When a Pb dopant on a Si site (Pb_Si) in stannite-type Cu2ZnSiTe4 (site fraction 1/5) is calculated with vdW-DF3-opt2 (remark: doubtful: it includes the strain energy of another functional's geometry), the ΔE_sub is 0.17 eV.
We ran PET-MAD-S 1.6 (machine-learned potential) on a Hg dopant on a Na site (Hg_Na) (site 2 of 2) in rhombohedral Na2TaBiO6 in R3 (site fraction 1/8) and found that its ΔE_sub is 3.00 eV.
When Cr substituting for Ta in Ta2GaC MAX phase in P63/mmc (1 in 16) is calculated with PET-OMat-S (machine-learned potential), the ΔE_sub is 1.05 eV.
When Ru substituting for Fe in MgFe2O4 in P2/m (1 in 8) is calculated with WC (remark: doubtful: it includes the strain energy of another functional's geometry), the ΔE_sub is 2.95 eV.
We ran PBEsol+D3(BJ) on an Ag dopant on a Hg site (Ag_Hg) in cubic MgHg3Te4 in P-43m (site fraction 1/12) (remark: doubtful: it includes the strain energy of another functional's geometry) and found that its ΔE_sub is 0.82 eV.
We ran MACE-MPA-0 (machine-learned potential) on a Ga dopant on a Cd site (Ga_Cd) (site 1 of 2) in triclinic MgCdTe2 in P1 (site fraction 1/8) and found that its ΔE_sub is 0.82 eV.
We ran r2SCAN+SOC on a Li dopant on a Mg site (Li_Mg) (site 1 of 2) in tetragonal Mg3Pt12Ag in P4/mmm (site fraction 1/6) and found that its ΔE_sub is 0.80 eV.
When Ni substituting for Fe in YFe2SiP in I4mm (1 in 10) is calculated with LDA (remark: doubtful: it includes the strain energy of another functional's geometry), the ΔE_sub is 0.01 eV.
When Hg substituting for Al in LiAlSi2O6 in C222 (1 in 4) is calculated with HSE, the ΔE_sub is 10.18 eV.
We ran BEEF-vdW on an Au dopant on a Hg site (Au_Hg) (site 2 of 4) in orthorhombic Hg7ZnTe8 in Amm2 (site fraction 1/14) (remark: doubtful: it includes the strain energy of another functional's geometry) and found that its ΔE_sub is 0.34 eV.
When a Ta dopant on a Ca site (Ta_Ca) (4-fold site) in triclinic Ca5Pd2 in P-1 (site fraction 1/20) is calculated with GGA-PBEsol, the ΔE_sub is 2.23 eV.
When a N dopant on an O site (N_O) in rhombohedral Sr2ScRuO6 in R-3 (site fraction 1/18) is calculated with r2SCAN+rVV10 (remark: not the ground state; doubtful: it includes the strain energy of another functional's geometry), the ΔE_sub is 4.20 eV.
When a B dopant on a C site (B_C) (site 1 of 2) in shortite Na2Ca2C3O9 (site fraction 1/6) is calculated with LDA (remark: doubtful: it includes the strain energy of another functional's geometry), the ΔE_sub is -0.20 eV.
We ran MACE-MPA-0 (machine-learned potential) on a Lu dopant on a Sn site (Lu_Sn) in tetragonal Cu2ZnSnS4 in I-4 (site fraction 1/4) and found that its ΔE_sub is -3.08 eV.
We ran r2SCAN+D3(BJ)-ATM on an I dopant on a Se site (I_Se) (site 1 of 2) in orthorhombic BeCdSe2 in Pna21 (site fraction 1/16) (remark: doubtful: it includes the strain energy of another functional's geometry) and found that its ΔE_sub is 2.30 eV.
We ran GGA-PBEsol on Al substituting for Sc (site 1 of 2) in YSc2N3 in Pmmn (1 in 8) and found that its ΔE_sub is 2.50 eV.
When a Be dopant on a Mg site (Be_Mg) in orthorhombic MgCdZn2Se4 in Pmm2 (site fraction 1/4) is calculated with r2SCAN+SOC (remark: doubtful: it includes the strain energy of another functional's geometry), the ΔE_sub is 1.28 eV.
We ran r²SCAN on Cd substituting for In (site 3 of 4) in Y3ScIn4N8 in Cm (1 in 8) and found that its ΔE_sub is 1.59 eV.
When Al substituting for Ga in rock-salt GaTe in Fm-3m (1 in 27) is calculated with GGA-PBEsol (remark: doubtful), the ΔE_sub is -0.28 eV.
We ran r2SCAN+rVV10 on a Ge dopant on an Al site (Ge_Al) in Cr4AlB6 MAB phase (site fraction 1/4) and found that its ΔE_sub is 1.59 eV.
We ran LDA on a W dopant on a Co site (W_Co) in L12 VCo3 (site fraction 1/24) (remark: doubtful: it includes the strain energy of another functional's geometry) and found that its ΔE_sub is 1.19 eV.
When Au substituting for Rh in TaNbMoRh in F-43m (1 in 8) is calculated with LDA (remark: doubtful: it includes the strain energy of another functional's geometry), the ΔE_sub is 1.20 eV.
When a Co dopant on a Mg site (Co_Mg) in cubic Mg3N2 in Ia-3 (site fraction 1/24) is calculated with GGA-PBEsol, the ΔE_sub is 2.88 eV.
When a Li dopant on a Pd site (Li_Pd) in rhombohedral BaPdAg2Ga4 in R-3m (site fraction 1/4) is calculated with GGA-PBEsol, the ΔE_sub is 0.54 eV.
We ran GGA-PBEsol on a Fe dopant on a Ge site (Fe_Ge) (site 2 of 2) in monoclinic SnGe3O8 in C2/m (site fraction 1/9) (remark: doubtful: two programs disagree under PBEsol) and found that its ΔE_sub is 1.63 eV.
When a Ti dopant on a Sc site (Ti_Sc) (11-fold site) in trigonal Sc6RuP2 in P31m (site fraction 1/18) is calculated with mBEEF (remark: doubtful: it includes the strain energy of another functional's geometry), the ΔE_sub is 0.55 eV.
When a La dopant on a Sc site (La_Sc) in trigonal Sc3Ir2Ga3 in P31m (site fraction 1/9) is calculated with r2SCAN+SOC (remark: doubtful: it includes the strain energy of another functional's geometry), the ΔE_sub is 0.18 eV.
We ran r²SCAN on Ti substituting for W (next to 8 W) in TaW3 in P4/mmm (1 in 24) and found that its ΔE_sub is 0.00 eV.
We ran PET-MAD-S 1.6 (machine-learned potential) on a C dopant on a N site (C_N) in orthorhombic Ti3ZnN in Cmcm (site fraction 1/6) and found that its ΔE_sub is 2.03 eV.
When a Cd dopant on a Si site (Cd_Si) in hexagonal Ti5Si3 (site fraction 1/12) is calculated with rev-vdW-DF2 (remark: doubtful: it includes the strain energy of another functional's geometry), the ΔE_sub is 2.93 eV.
When an Au dopant on a Mg site (Au_Mg) in chalcopyrite MgSiAs2 in I-42d (site fraction 1/16) is calculated with PET-OMat-S (machine-learned potential), the ΔE_sub is 1.37 eV.
When a N dopant on a Se site (N_Se) (3-fold site) in rhombohedral LaRh6Se8 in R-3 (site fraction 1/16) is calculated with MACE-MPA-0 (machine-learned potential), the ΔE_sub is 1.22 eV.